Formula; System; Method; Remark; q_Bader(In) [e]; Total Bader charge on the ligands [e]; Outward displacement of the In atom [Å]; Bond length from the In atom to its nearest bonded surface atom [Å]; Number of remaining In–surface bonds
In₂O₃(111) (bixbyite, Ia-3, fluorinated surface, 3.4 F/nm²); top In atom (originally bonded to 3 O and 3 F) carrying 1 PEt3, 1.78 nm² surface cell; r2SCAN+rVV10; a state may be metastable; 1.81; 0.39; 0.29; 2.14; 6